Calculated properties

A complex of a Zn-site vacancy and Mg at the Zn position in indium gallium zinc oxide in P2/m (Ga and Zn arranged in rows, defect charge -1, total spin 1/2, approximate point group C1) was studied in r2SCAN on HSE06 geometries (remark: this charge is never the stable one), where its net spin on all the Ga atoms equals -0.01 electrons, its net spin on all the In atoms equals 0.00 electrons, its net spin on all the Mg atoms equals 0.00 electrons, its net spin on all the O atoms equals 1.00 electrons and its net spin on all the Zn atoms equals 0.02 electrons.

Within r2SCAN on HSE06 geometries, Ge at the N position in wurtzite gallium(III) nitride (spin-1/2 center with charge 0 and roughly C1 symmetry) is found to have a net spin on all the Ga atoms of 0.23 electrons, a net spin on all the Ge atoms of 0.38 electrons and a net spin on all the N atoms of 0.39 electrons.

A Ga-site vacancy in β-gallia (net charge -1, electron spin 1, Ga position with 4 × O at d_avg = 1.84 Å, defect symmetry ≈ C2h) was studied in PBEsol on HSE06 geometries, where its net spin on all the Ga atoms equals -0.03 electrons and its net spin on all the O atoms equals 2.03 electrons.